Computed values

Pm-3n Nb3Sn(111) on Im-3m K(111), fit 3 by r2SCAN+rVV10 → ideal work of separation (W_sep) 0.980 J/m2, minimum atom–atom distance between film and substrate 3.43 Å, interfacial contact potential 1.90 eV
ZrSiO4(100) covered by TiN(001) by r2SCAN+rVV10 (remark: this method failed a lab check: a work of adhesion's change between two substrates) → separation work 0.760 J/m2, work of adhesion (capped at twice the metal surface energy) 0.760 J/m2, contact angle 125 degrees